- Al2O3 (amorphous) contacted on both sides by TiN(001), Al atom (bonded to 5 O at 1.80 to 2.06 Å and 1 N at 2.06 Å; 2.1 Å into the amorphous Al2O3 from the electrode's outer plane) in a stack: PBEsol ΔSCF on r²SCAN geometries (remark: atoms' shifts narrowly missed their lab check; one small model of the interface; the stack has a lower, rebuilt form; the oxide's binding energies are probably too high) Al 2p binding energy relative to the Fermi level, calibrated to one measured line 74.98 eV
- TaN(001)/a-Al2O3/TaN(001) stack with 4.8 extra O atoms per nm², Al atom (bonded to 4 O at 1.74 to 1.82 Å; 3.0 Å into the amorphous Al2O3 from the electrode's outer plane) in a stack: r²SCAN ΔSCF (remark: atoms' shifts narrowly missed their lab check; one small model of the interface; the stack has a lower, rebuilt form; the oxide's binding energies are probably too high) Al 2p binding energy relative to the Fermi level, calibrated to one measured line 75.57 eV
- TiN(001)/a-HfO2/TiN(001) stack with 5.2 extra O atoms per nm², added Al atom (bonded to 3 O at 1.74 to 1.90 Å, 1 N at 2.25 Å and 1 Ti at 3.22 Å; 0.7 Å outside the electrode's outer plane) at Al on N's site (0.7 Å outside the electrode's outer plane) in a stack: LAK ΔSCF on r²SCAN geometries (remark: atoms' shifts narrowly missed their lab check; one small model of the interface; the stack has a lower, rebuilt form; includes a wider rearrangement of the stack; atoms move off their sites; the oxide's binding energies are probably too high) Al 2p binding energy relative to the Fermi level, calibrated to one measured line 73.95 eV
- m-HfO2(001) between two Ti3AlC(001) contacts, Al atom (bonded to 1 O at 1.87 Å and 8 Ti at 2.76 to 3.04 Å; in the electrode's outer plane) in a stack: LAK ΔSCF on r²SCAN geometries (remark: atoms' shifts narrowly missed their lab check; one small model of the interface; the stack's own moments are left out) Al 2p binding energy relative to the Fermi level, calibrated to one measured line 72.55 eV
- layer of (100)-oriented o-HfO2 with an amorphous Al2O3 underlayer, mean line of the regular Al atoms inside the amorphous Al2O3 in a stack: r²SCAN ΔSCF on HSE06 geometries (remark: one small model of the interface) core-level Al 2p binding energy (from the valence band maximum of orthorhombic HfO2, calibrated to one measured line) 72.27 eV
- epitaxial Al0.25Ga0.75As on GaAs(001) with no misfit strain relaxation, mean line of the regular Al atoms inside the Al0.25Ga0.75As in a stack: PBEsol ΔSCF on HSE06 geometries (remark: one small model of the interface; the alloy is an ordered stand-in) Al 2p CEBE relative to E_v of GaAs, calibrated using a single measured line 73.61 eV
- amorphous Al2O3 layer between (110)-oriented molybdenum electrodes with an additional 6.2 oxygen atoms per square nanometre, Al atom (bonded to 4 O at 1.77 to 1.79 Å; 3.2 Å into the amorphous Al2O3 from the electrode's outer plane) in a stack: LAK ΔSCF on r²SCAN geometries (remark: atoms' shifts narrowly missed their lab check; one small model of the interface; the stack has a lower, rebuilt form; the oxide's binding energies are probably too high) Al 2p binding energy relative to the Fermi level, calibrated to one measured line 75.49 eV
- Al2O3 on InP(001) (In-term.), mean line of the regular Al atoms inside the amorphous Al2O3 in a stack: r²SCAN ΔSCF on HSE06 geometries (remark: one small model of the interface) Al 2p CEBE relative to E_v of InP, calibrated using a single measured line 73.67 eV
- a-Al2O3/a-SiO2 stack, mean line of the regular Al atoms inside the amorphous Al2O3 in a stack: r²SCAN ΔSCF on HSE06 geometries (remark: one small model of the interface) Al 2p binding energy relative to the valence band maximum of amorphous Al2O3, calibrated to one measured peak 72.88 eV
- W(110)/a-Al2O3/W(110), Al atom (bonded to 3 O at 1.87 to 1.97 Å and 3 W at 2.62 to 3.05 Å; 2.2 Å into the amorphous Al2O3 from the electrode's outer plane) in a stack: r²SCAN ΔSCF (remark: atoms' shifts narrowly missed their lab check; one small model of the interface; the stack has a lower, rebuilt form; the oxide's binding energies are probably too high) Al 2p binding energy relative to the Fermi level, calibrated to one measured line 74.15 eV
- Al2O3/4H-SiC(0001) stack, mean line of the regular Al atoms inside the amorphous Al2O3 in a stack: PBEsol ΔSCF on HSE06 geometries (remark: one small model of the interface) XPS binding energy of Al 2p with respect to the valence band edge of 4H-SiC, calibrated to a single experimental line 74.61 eV
- amorphous Al2O3 layer on the ZnO(11-20) substrate, mean line of the regular Al atoms inside the amorphous Al2O3 in a stack: PBEsol ΔSCF on HSE06 geometries (remark: one small model of the interface) Al 2p CEBE relative to E_v of ZnO, calibrated using a single measured line 73.34 eV